Computed values

| Compound | Symmetry | System | Theory | Remark | Result | expt. |
|---|---|---|---|---|---|---|
| Ni6Si2Ge | P-6, #174 | with the lattice vectors of Pd6Si2Ge | GGA-PBE | - | density of states N(E) averaged over approximately E_F ± 0.2 eV 0.378 states/eV per atom | - |
| Sn2GeSiO8 | C2/m, #12 | - | PET-MAD-S 1.6 (machine-learned potential) | - | lowest ω_opt(Γ) (< 0 if imaginary) 131.9 1/cm | - |
| NaInCl4 (sodium tetrachloroindate) | R-3m, #166 | - | GGA-PBE | - | electron band mass 0.45 mₑ | - |
| PbSiGe2 | P1 | P1 order with 58% unlike pairs | revTPSS | doubtful: it includes the strain energy of another functional's geometry | formation energy per atom 0.26 eV per atom | - |
| MgIn3 | Pm-3m | - | LDA | - | density of states N(E) averaged over approximately E_F ± 0.2 eV 0.372 states/eV per atom; Fermi-surface average of v_F 12.94 10⁵ m/s | - |
| wurtzite ZnO | P63mc | - | WC | - | electron band mass 0.13 mₑ | electron mass = 0.27 m_e (hexagonal, 300 K) |
| Co2Pt3Ni | C2/m | -0.5% biaxial strain in the (001) plane | PET-OMat-S (machine-learned potential) | - | average volume per atom 13.5 Å³/atom | - |
| TiVO4 | I-4m2 | - | AM05 | - | magnetic moment per atom 0.16 μ_B/atom | - |
| PdSb2 (palladium diantimonide) | C2/c, #15 | -3.6% (001) biaxial strain | GGA-PBEsol | - | calculated energy gap 0.00 eV | unstrained PdSb2 (Pa-3): band gap = 0 eV (a metal, no gap) |
| W3MoS8 | Imm2 | +0.8% biaxial strain in the (010) plane | PBE+D3(BJ) | - | longest center-to-vertex distance in the S coordination polyhedron 2.413 Å; strain perpendicular to the (010) plane -0.253 % | - |
| MoSe2 (molybdenum(IV) selenide) | - | atomically thin sheet | HSE06@PBE | - | calculated lowest direct bandgap 1.914 eV | - |
| NaGaSe2 | I4/mcm, #140 | - | GGA-PBEsol | - | electron band mass 0.32 mₑ | - |
| Ge2Si | P-3m1, #164 | - | optB86b-vdW | - | average volume per atom 22.1 Å³/atom | - |
| TaSnTe4 | P2/m, #10 | - | PBE+D3(BJ) | - | D_calc 7.662 g/cm^3; ⟨d_NN⟩ 2.819 Å; lattice parameter along the a axis 6.285 Å; unit-cell parameter b 3.768 Å; lattice constant c 7.426 Å; β angle of the conventional unit cell 93.41 deg | - |
| NbTi2W3N6 | P3m1, #156 | external pressure of 2.5 GPa | GGA-PBE | - | density of states N(E) averaged over approximately E_F ± 0.4 eV 0.405 states/eV per atom | - |
| ScAlO3 (scandium orthoaluminate) | Cm, #8 | - | GGA-PBE | - | hole conductivity effective mass (directional harmonic mean) 3.220 mₑ | - |